{"formula": "4H-silicon carbide", "sg": "P63mc", "case": "antisite C on the Si sublattice adjacent to Ge replacing Si, 4H polytype, charge 0, Cs symmetry, local vibrational mode: the highest of 4, mostly of atoms other than the defect's C, in a phonon gap", "xc": "PBEsol at r²SCAN's lattice", "remark": "its lab check passed, but had no case like this", "harm. freq. [cm^-1]": 717}
{"formula": "beta-gallium oxide", "sg": "C2/m", "case": "W replacing Ga, octahedral Ga site, +3 charge state", "xc": "HSE06 hybrid DFT", "interatomic separation r(W-O) for the 2 O atoms closest to W [Å]": 1.84, "W–O bond-stretching stiffness for each of the 2 O atoms closest to W [eV/Å²]": 20.8, "3rd shortest W–O interatomic distance [Å]": 1.91, "spring constant for stretching between tungsten and the 3rd closest oxygen atom [eV/Å²]": 11.7, "W–O distance (4th nearest O atom) [Å]": 1.93, "k_stretch(W–O) for the 4th nearest O [eV/Å²]": 11.0}
{"formula": "w-CoO(0001) with a bridging OH density of 5.7 × 10¹⁴ cm⁻² (Co native oxide model)", "case": "reaction OH* + BuSH → SBu* + H2O (BuSH = butanethiol), lateral cell area 1.40 nm², under 10 Pa of gas", "xc": "transition-state theory on r²SCAN+rVV10", "remark": "this method missed its lab check on sticking probabilities; includes a rearrangement of the surface", "k_B T² d ln k/dT for the reaction from the adsorbed state at 250 °C [eV]": 0.10, "log10 A (s⁻¹), reaction from the adsorbed state, 250 °C": 12.5, "log10 of the forward rate constant from the adsorbed state (s⁻¹) at 250 °C": 11.6}
{"formula": "isolated H⁰–Bi⁰ atom pair", "case": "most stable electronic state found, E = 0 for the dissociated atoms", "xc": "scalar-relativistic MP2", "remark": "not checked against measurements; lacks spin-orbit coupling, which matters here", "V(r = 1.1 Å) [eV]": 6.431, "V(r = 1.2 Å) [eV]": 2.994, "V(r = 1.3 Å) [eV]": 0.782, "V(r = 1.4 Å) [eV]": -0.608, "V(r = 1.5 Å) [eV]": -1.441}
{"formula": "rutile TiO2 with 1 Ca for Ti and 1 O vacancy in 8 formula units", "case": "lowest arrangement found, stress-free, space group Cm", "xc": "HSE06 on r²SCAN+rVV10 geometries", "remark": "not checked against measurements", "calculated E_g [eV]": 4.00}
{"formula": "SiH2Cl on Si-terminated NbSi2(10-12) with 5.2 I atoms per nm² preadsorbed", "case": "A = 1.53 nm²", "xc": "rev-vdW-DF2", "remark": "this method missed its lab check on clean surfaces", "ΔE_f (vs. SiH4(g), HCl(g), H2(g)) [eV]": -1.40, "change in E_ads with respect to the pristine surface (positive = less strongly bound) [eV]": 0.39}
{"formula": "the gas-phase dissociation GeMeF → GeMe + F", "xc": "r²SCAN-D4//ωB97X-D3(BJ)", "remark": "not checked against measurements", "dissociation energy at 0 K [eV]": 5.44}
{"formula": "Si-C bond breaking by F⁻ in the water-solvated Si(OSiH3)(OH)2-CH3 cluster model of a low-dielectric-constant organosilicate", "case": "3 additional explicit water molecules, 1 M etchant, associative mechanism", "xc": "ωB97M-V/SMD//B3LYP-D4", "remark": "this method missed its lab check", "Gibbs free energy of association of the separated reactants into the reactant complex at 25 °C [kJ mol⁻¹]": 20.1, "G_rel of the 1st TS (forming Si–F bond, 25 °C, zero at separated reactants) [kJ mol⁻¹]": 57.0, "Gibbs free energy of the intermediate (adduct) relative to the separated reactants at 25 °C [kJ mol⁻¹]": 42.3, "Gibbs energy of the Si–C cleavage/H-transfer transition state (TS2) at 25 °C measured from the reactants at infinite separation [kJ mol⁻¹]": 164.2, "ΔG_PC relative to isolated reactants (T = 25 °C) [kJ mol⁻¹]": -63.4}
{"formula": "amorphous SiO2 between Mo(110) electrodes with 1.8 more O per nm²", "case": "O atom (bonded to 2 Si at 1.62 to 1.63 Å with an angle of 126°; 4.2 Å into the amorphous SiO2 from the electrode's outer plane) in a stack", "xc": "PBEsol ΔSCF on r²SCAN geometries", "remark": "atoms' shifts narrowly missed their lab check; one small model of the interface; the stack has a lower, rebuilt form; the shift's zero is unsure by a few tenths of an eV", "core-level shift (CLS) of O 1s from its mean binding energy in amorphous SiO2 between 3 and 5.5 Å from the metal [eV]": 0.08, "initial-state contribution to the O 1s core-level shift relative to the mean line in the amorphous SiO2 at 3 to 5.5 Å from the metal [eV]": -0.28, "screening contribution to the O 1s binding energy shift relative to the average at 3–5.5 Å from the metal in amorphous SiO2 [eV]": 0.36}
{"formula": "4-cation-layer unsupported (101) slab of anatase TiO2 (space group I41/amd)", "case": "2 adsorbed NH3 per face in a 2×1 cell (39 Å²)", "xc": "LDA on r²SCAN+rVV10 geometries", "remark": "not checked against measurements; these methods wrongly put other TiO2 phases below rutile", "E − E(bulk P42/mnm rutile + free NH3) at 0 K [meV per cation]": -95.6, "energy of the bulk counterpart above bulk rutile (P42/mnm) [meV per cation]": -35.8}
{"formula": "amorphous AlF3", "case": "ligand transfer F* + SiCl2(CH3)2 → Cl* + SiFCl(CH3)2, which hands Cl to a top Al atom (originally bonded to 5 F), 1.39 nm² cell", "xc": "rev-vdW-DF2//r²SCAN+rVV10", "remark": "r2SCAN+rVV10 missed its lab check on barriers; a higher saddle may lie on the way; one site of one small amorphous model; the barrier may be largely the molecule's release from another site", "activation energy E_a, referenced to the adsorbed state [eV]": 1.28, "energy of the transition state relative to the isolated reactants [eV]": 0.31, "transition-state energy relative to the adsorbed products [eV]": 0.74}
{"formula": "surface reaction SiH2CH2CHCH2_ads → SiHCH2CHCH2_ads + H_ads on CoSi2(110), Co/Si termination", "xc": "harmonic transition-state theory on r²SCAN+rVV10//rev-vdW-DF2", "remark": "the same calculation in rev-vdW-DF2 missed its lab check on barriers", "200 °C forward rate constant, log10(k/s⁻¹)": 11.8, "300 °C forward rate constant, log10(k/s⁻¹)": 12.1, "400 °C forward rate constant, log10(k/s⁻¹)": 12.3}